DFT results

1. hexagonal AgMgSc in P6̄2m, No. 189: r2SCAN shear modulus 20 GPa, Young's modulus 54 GPa
2. monoclinic Ag₂O₇V₂ in C2/m, No. 12: r2SCAN formation energy -1.63 eV per atom
3. tetragonal GaNaS₄Si in I4̄, No. 82: HSEsol theoretical least direct gap 3.94 eV, density 2.50 g/cm³, energy above competing phases 13 meV/atom
4. hexagonal AlBe₃Ni₂ in P6/mmm, No. 191: r2SCAN bulk modulus 159 GPa
5. cubic CoF₆K₂Na in Fm3̄m, No. 225: r2SCAN volume 13.3 Å³ per atom
6. tetragonal Ni₈Te in I4/mmm, No. 139: r2SCAN+rVV10 largest atomic moment 0.64 μB, magnetisation 0.45 T, size of the spin polarisation at Fermi level 59 %, lead of parallel spins over the best other order 20.6 meV per magnetic atom
7. KIr4Ge2 in Cmmm: r2SCAN formation energy -0.12 eV per atom
8. rhombohedral K₂O₆TeTi in R3, No. 146: PBE density 3.78 g/cm³, energy above competing phases -10 meV/atom, cohesive energy 4.73 eV/atom
9. rhombohedral S₃SbTl₃ in R3m, No. 160: r2SCAN+rVV10 (remark: the crystal is unstable) energy given off on taking up O2 4.46 eV per molecule
10. cubic Ba₂NiO₆Ru in Fm3̄m, No. 225: r2SCAN+U formation energy -2.07 eV per atom
11. orthorhombic GeLuRh in Pnma, No. 62: PBEsol density 11.14 g/cm³, states at Fermi level 0.37 per eV per atom
12. tetragonal C₃NYZr₃ in P4/mmm, No. 123: r2SCAN net magnetic moment 0.00 μB per atom
13. Np3Ir2Ga9 in Immm: r2SCAN largest atomic moment 3.80 μB, magnetisation 0.17 T, size of the spin polarisation at Fermi level 1 %, lead of parallel spins over the best other order -162 meV per magnetic atom
14. rhombohedral Lu₂Rh₁₇ in R3̄m, No. 166: r2SCAN volume 15.5 Å³ per atom
15. Tl3CdSbO5 in P-1: r2SCAN+rVV10 formation energy -1.18 eV per atom
16. tetragonal InNaTe₂ in I4̄2d, No. 122: r2SCAN+rVV10 density 4.39 g/cm³, cohesive energy 2.90 eV/atom
17. rhombohedral CuK₅Sb₂ in R3̄m, No. 166, start: r²SCAN: G₀W₀@r2SCAN least direct gap by G0W0 from r2SCAN 2.01 eV, excess of the least direct gap over the band gap by G0W0 from r2SCAN 0.15 eV
18. hexagonal BaCo₅Ga₆ in P6/mmm, No. 191: r2SCAN density 7.14 g/cm³, energy above competing phases 214 meV/atom, cohesive energy 3.62 eV/atom, states at Fermi level 0.47 per eV per atom
19. rhombohedral As₄Li₃Lu₃ in R3̄m, No. 166: r2SCAN shear modulus 58.7 GPa, Young's modulus 138 GPa
20. SbAsO4 in P21/m: r2SCAN+D4 density 4.88 g/cm³, energy above competing phases 26 meV/atom
21. hexagonal PRuTa in P6̄2m, No. 189, no spin: r2SCAN bulk modulus 275 GPa
22. tetragonal Ba₂HO₃Y in P4/nmm, No. 129: r2SCAN formation energy -2.73 eV per atom
23. monoclinic SbSe₂Tl in P2₁/m, No. 11: r2SCAN+rVV10 bulk modulus 32 GPa
24. hexagonal AsBrHg₃S₄ in P6₃mc, No. 186: r2SCAN+D4 net magnetic moment 0.00 μB per atom